Simulation summary

[HSEsol+SOC] Ba1 Cl6 Si1 in Fm-3m (remark: doubtful): directional harmonic mean hole mass ⟨1/m_h*⟩⁻¹ = 2.828 m_e
[GLLB-SC] Be1 Cd3 Mg2 S6 in P3m1: directional harmonic mean hole mass ⟨1/m_h*⟩⁻¹ = 0.632 m_e
[DFT-r2SCAN] Cd1 O4 Sn1 Zn1 in Pmma, uniaxial [001] strain of -1% (remark: doubtful): directional harmonic mean hole mass ⟨1/m_h*⟩⁻¹ = 3.158 m_e
[DFT-PBEsol] Li8SnPbO8 in Amm2: directional harmonic mean hole mass ⟨1/m_h*⟩⁻¹ = 1.490 m_e
[DFT-PBEsol] Cr1 O8 Rb1 S2 in P-3, with the lattice vectors of KCrS2O8 (remark: doubtful): directional harmonic mean hole mass ⟨1/m_h*⟩⁻¹ = 8.992 m_e
[rVV10] C5H5ClIN in P21/m, -0.75% uniaxial strain along [001] (remark: doubtful): directional harmonic mean hole mass ⟨1/m_h*⟩⁻¹ = 2.910 m_e
[SOGGA] C7 Hf3 Si4 in R3m (remark: doubtful): directional harmonic mean hole mass ⟨1/m_h*⟩⁻¹ = 2.277 m_e
[DFT-HSE06] Ga1 O6 Y3 in Cmc2_1, +2% biaxial strain parallel to (001) (remark: doubtful): directional harmonic mean hole mass ⟨1/m_h*⟩⁻¹ = 1.670 m_e
[DFT-r2SCAN] ordered Hg0.2Zn0.8Se0.2Te0.8 in Cm, at a pressure of 1.5 GPa: directional harmonic mean hole mass ⟨1/m_h*⟩⁻¹ = 0.401 m_e
[DFT-r2SCAN] HgSe in P3221, +1.6% uniaxial strain along [1-100] (remark: doubtful: two programs disagree under PBEsol): directional harmonic mean hole mass ⟨1/m_h*⟩⁻¹ = 1.033 m_e; vs experiment: unstrained HgSe (zinc blende, F-43m): hole mass 0.78 m_e
[DFT-r2SCAN] Ba1 Pd1 S3 in P6_3/mmc: directional harmonic mean hole mass ⟨1/m_h*⟩⁻¹ = 0.744 m_e
[r²SCAN+D3(BJ)] Br3 C1 F3 Ge1 in C2/m, at a pressure of 4 GPa (remark: doubtful): directional harmonic mean hole mass ⟨1/m_h*⟩⁻¹ = 2.171 m_e
[DFT-r2SCAN] Föppl-structure lithium peroxide: directional harmonic mean hole mass ⟨1/m_h*⟩⁻¹ = 3.133 m_e
[DFT-r2SCAN] Ba3GeS4 in P4/mmm: directional harmonic mean hole mass ⟨1/m_h*⟩⁻¹ = 0.385 m_e
[DFT-PBEsol] Al7 As6 P1 in R3m, -1% biaxial strain parallel to (0001): directional harmonic mean hole mass ⟨1/m_h*⟩⁻¹ = 0.276 m_e, strain energy E_s = 2.376 meV/atom, half-trace of the in-plane stress tensor (compression negative) = -1.667 GPa
[r²SCAN+D3(BJ)] TeP2O6F2 in P-3: directional harmonic mean hole mass ⟨1/m_h*⟩⁻¹ = 2.870 m_e
[DFT-PBEsol] Al1 F6 Mo1 in Fm-3m (remark: doubtful): directional harmonic mean hole mass ⟨1/m_h*⟩⁻¹ = 4.414 m_e
[r²SCAN-L] Ga2F3 in C2/m (remark: doubtful): directional harmonic mean hole mass ⟨1/m_h*⟩⁻¹ = 1.788 m_e
[revTPSS] Ba1 O6 Pb2 Ti1 in P4mm: directional harmonic mean hole mass ⟨1/m_h*⟩⁻¹ = 1.560 m_e
[DFT-PBEsol] ordered PbMgS0.5Se1.5 in P4mm, ε_biax = +3% in the (110) plane, all other strains zero: directional harmonic mean hole mass ⟨1/m_h*⟩⁻¹ = 0.248 m_e, strain energy E_s = 16.09 meV/atom, half-trace of the in-plane stress tensor (compression negative) = 3.240 GPa
[optPBE-vdW] K1 O3 Ru1 in P2_1/c (remark: doubtful: the gap is so narrow that the bands may be inverted): directional harmonic mean hole mass ⟨1/m_h*⟩⁻¹ = 4.384 m_e
[r²SCAN+rVV10] C1 Cl6 Ga4 O1 in R3m: directional harmonic mean hole mass ⟨1/m_h*⟩⁻¹ = 1.120 m_e
[DFT-r2SCAN] Al1 Au1 S1 Te1 in I2_12_12_1 (remark: doubtful): directional harmonic mean hole mass ⟨1/m_h*⟩⁻¹ = 0.286 m_e
[DFT (LDA)] InSeCl in P3m1 (remark: doubtful: it relaxed to a cell whose proportions differ from the given one's by over 8%): directional harmonic mean hole mass ⟨1/m_h*⟩⁻¹ = 0.454 m_e
[rVV10] C13H10N4O5 in C2 (remark: doubtful): directional harmonic mean hole mass ⟨1/m_h*⟩⁻¹ = 3.400 m_e
[vdW-DF2] C2H4N2S2 in P2_1/c, at a pressure of 1 GPa (remark: doubtful): directional harmonic mean hole mass ⟨1/m_h*⟩⁻¹ = 2.558 m_e
[SOGGA] Li2 Si1 Sr1 Te4 in I222: directional harmonic mean hole mass ⟨1/m_h*⟩⁻¹ = 0.397 m_e, Hill shear modulus = 14.09 GPa, Young's modulus E in the Hill approximation = 36.54 GPa, Poisson's ratio from the Hill-averaged bulk and shear moduli = 0.296, longitudinal wave velocity of the polycrystalline aggregate = 3.230 km s⁻¹
[MN12-L] aluminium sulfide in Cm (remark: doubtful): directional harmonic mean hole mass ⟨1/m_h*⟩⁻¹ = 1.227 m_e
[r²SCAN+rVV10] C7H5Br2NO2 in P-1, +2% [010] uniaxial strain, lateral dimensions fixed: directional harmonic mean hole mass ⟨1/m_h*⟩⁻¹ = 2.647 m_e, strain energy E_s = 0.465 meV/atom, uniaxial stress (+ tensile, − compressive) = 0.600 GPa
[mTASK] Ba1 Cd1 O2 in P4/nmm (remark: doubtful): directional harmonic mean hole mass ⟨1/m_h*⟩⁻¹ = 1.096 m_e
[r²SCAN+D3(BJ)] C10H8N2S2 in P2_1/c, at a pressure of 2 GPa (remark: doubtful): directional harmonic mean hole mass ⟨1/m_h*⟩⁻¹ = 1.096 m_e
[MS2] Sr4CaS5 in I4/mmm: directional harmonic mean hole mass ⟨1/m_h*⟩⁻¹ = 0.577 m_e